Calculated properties

When a neutral missing Te atom (VTe) in monoclinic Ga₂Se₂Te in Cc, No. 9 (relative to the pure elements, supercell of 40 atoms) is calculated with DFT (LDA) (remark: doubtful: it includes the strain energy of another functional's geometry), the E_form is 2.34 eV. We ran rev-vdW-DF2 on a neutral Te vacancy (site 3 of 3) in Cd8S5Te3 in Cm (32-atom cell, from the pure elements) (remark: doubtful: it includes the strain energy of another functional's geometry) and found that its E_form is 1.84 eV. We ran DFT (r2SCAN) on neutral S on the P site (SP) in a sheet of AlPSiS (relative to the pure elements, supercell of 48 atoms) (remark: doubtful: the cell's symmetry or starting geometry may have kept it from a lower structure) and found that its E_form is 0.64 eV. We ran PET-OMat-S (machine-learned potential) on neutral Ni on the Fe site (NiFe) in tetragonal CrFeNi₆ in P4/mmm, No. 123 (relative to the pure elements, supercell of 32 atoms) and found that its E_form is 0.36 eV. When a neutral missing N atom (VN) (site 4 of 4) in monoclinic ScIn₆GaN₈ in C2/m, No. 12 (relative to the pure elements, supercell of 32 atoms) is calculated with BEEF-vdW (remark: doubtful: it includes the strain energy of another functional's geometry), the E_form is 1.12 eV. When a neutral missing Sb atom (VSb) in a sheet of Cu₂Sb₂Se₅ (relative to the pure elements, supercell of 36 atoms) is calculated with PET-OMat-S (machine-learned potential), the E_form is 0.85 eV. We ran r2SCAN+SOC on a neutral H interstitial in Ti2IrGe2 in P4/mnc (40-atom cell, from the pure elements) and found that its E_form is 0.13 eV. When a neutral missing Si atom (VSi) in tetragonal CaYPd₅Si₂ in P4/mmm, No. 123 (relative to the pure elements, supercell of 36 atoms) is calculated with DFT (PBEsol), the E_form is 2.53 eV.